First-principles data

When the monoclinic CoAuSe4 (010) surface (P2_1/c) (t_film = 12.0 Å) is calculated with PBE, the surface energy is 0.30 J/m².
We ran PBEsol on the (001) surface of V3Si4As2 (C222) (6.4 Å film) and found that its surface energy is 2.09 J/m².
We ran LDA on the rutile chromium(IV) oxide (001) surface (t_film = 5.8 Å) (remark: doubtful: it includes the strain energy of another functional's geometry) and found that its surface energy is 1.86 J/m².
When the orthorhombic ordered In0.6Al0.4As (100) surface (Imm2) (t_film = 4.2 Å) is calculated with PBE+D3 (remark: doubtful: it includes the strain energy of another functional's geometry), the surface energy is 0.62 J/m².
When the trigonal MgZnSSe (11-20) surface (P3m1) (t_film = 10.1 Å) is calculated with RPBE+D3 (remark: doubtful: it includes the strain energy of another functional's geometry), the surface energy is 0.46 J/m².
When the (11-20) surface of PdCoOSe (R3m) (6.3 Å film) is calculated with PET-MAD-S 1.6 (machine-learned potential), the surface energy is 0.85 J/m².
We ran PBEsol on the tetragonal YPbPS (110) surface (P4/mmm) (t_film = 11.6 Å) (remark: doubtful: it includes the strain energy of another functional's geometry) and found that its surface energy is 0.54 J/m².
We ran PBE on the monoclinic silicon(IV) oxide (100) surface (P2_1) (t_film = 4.4 Å) and found that its surface energy is 0.51 J/m². Experiment gives SiO2 (phase not stated) a mean surface energy of 0.287 J/m².
We ran PBE+D3 on the rhombohedral InGaPSb (11-20) surface (R3m) (t_film = 4.2 Å) and found that its surface energy is 0.54 J/m².
We ran PBE on the (110) surface of chalcopyrite ZnSiAs2 (I-42d) (7.9 Å film) (remark: doubtful: it includes the strain energy of another functional's geometry) and found that its surface energy is 0.64 J/m².
When the elemental ruthenium (10-10) surface (t_film = 7.0 Å) is calculated with PET-OMAD-S (machine-learned potential), the surface energy is 3.18 J/m².
When the rhombohedral KScSTe (11-20) surface (R3m) (t_film = 4.1 Å) is calculated with PBEsol (remark: doubtful: it includes the strain energy of another functional's geometry), the surface energy is 0.31 J/m².
We ran PBEsol on the (010) surface of orthorhombic MgSiN2 (Pna21) (16.2 Å film) and found that its surface energy is 2.13 J/m².
We ran PET-MAD-S 1.6 (machine-learned potential) on the monoclinic Cd2HgS2Se (010) surface (Cm) (t_film = 8.3 Å) and found that its surface energy is 0.34 J/m².
We ran PET-OMat-S+D3(BJ) (machine-learned potential) on the trigonal ordered Mg0.25Zn0.75O (11-20) surface (P3m1) (t_film = 8.1 Å) and found that its surface energy is 1.34 J/m².
When the (11-20) surface of MoRu (P-6m2) (9.6 Å film) is calculated with PBE (remark: doubtful: it includes the strain energy of another functional's geometry), the surface energy is 2.61 J/m².
We ran RPBE on the monoclinic zinc germanium dinitride (010) surface (P2_1/c) (t_film = 12.7 Å) (remark: doubtful: it includes the strain energy of another functional's geometry) and found that its surface energy is 1.23 J/m².
We ran PBE on the orthorhombic TiAlAs (010) surface (Fdd2) (t_film = 8.9 Å) and found that its surface energy is 1.49 J/m².
We ran SevenNet-l3i5 (machine-learned potential) on the orthorhombic ordered Hf0.5Zr0.5O2 (100) surface (Pmmn) (t_film = 5.3 Å) and found that its surface energy is 1.60 J/m².
When the α-Sr2CrO4 (001) surface (t_film = 6.4 Å) is calculated with PBEsol (remark: doubtful: it includes the strain energy of another functional's geometry), the surface energy is 0.67 J/m².
When the rhombohedral bismuth antimonide (11-20) surface (R3m) (t_film = 6.7 Å) is calculated with PBEsol+D3(BJ), the surface energy is 0.88 J/m².
We ran PBEsol on the (11-20) surface of NbSi2C3 (P3m1) (9.4 Å film) and found that its surface energy is 2.14 J/m².
When the orthorhombic Fe3Pd (010) surface (Cmmm) (t_film = 4.2 Å) is calculated with PET-OMat-S (machine-learned potential), the surface energy is 1.88 J/m².
We ran WC on the tetragonal Ca2Au2Pb (100) surface (P4/mbm) (t_film = 4.0 Å) (remark: doubtful: it includes the strain energy of another functional's geometry) and found that its surface energy is 0.89 J/m².
We ran revTPSS on the wurtzite cadmium monosulfide (10-10) surface (P6_3mc) (t_film = 14.3 Å) (remark: doubtful: it includes the strain energy of another functional's geometry) and found that its surface energy is 0.32 J/m².
We ran SevenNet-l3i5 (machine-learned potential) on the monoclinic NbW2Mo2 (010) surface (Cm) (t_film = 9.0 Å) and found that its surface energy is 2.76 J/m².
When the delafossite silver chromium dioxide (10-10) surface (t_film = 5.2 Å) is calculated with PET-OMat-S (machine-learned potential) (remark: not the ground state), the surface energy is 1.65 J/m².
When the hcp strontium (10-10) surface (P6_3/mmc) (t_film = 7.2 Å) is calculated with PET-OMat-S (machine-learned potential), the surface energy is 0.28 J/m².
We ran PBE on the (001) surface of YTaO4 (P21) (5.4 Å film) and found that its surface energy is 1.66 J/m².
When the tellurium-I (0001) surface (t_film = 15.9 Å) is calculated with PBE (remark: doubtful: it includes the strain energy of another functional's geometry), the surface energy is 0.44 J/m².
We ran rigid-ion Morse (force field) on the alpha-aluminum(III) oxide (0001) surface (R-3c) (t_film = 10.8 Å) and found that its surface energy is 2.74 J/m². Measurements on Al2O3 (R-3c) find a mean surface energy of 1 J/m² (from equilibrium with liquid nickel, sessile drop).
When the hexagonal ordered Cd0.5Zn0.5S (10-10) surface (P6_3mc) (t_film = 3.5 Å) is calculated with PET-OMat-S (machine-learned potential), the surface energy is 0.24 J/m².